DFT results

Crystal, Space group, Functional, Phonon-limited electron MFP at 300 K [nm], Phonon-limited electrical resistivity at 300 K [uOhm cm]
Co7Ge, Pmm2, "phonons alone in PBEsol, with the spins held in order, at 300 K", 16.1, 12.19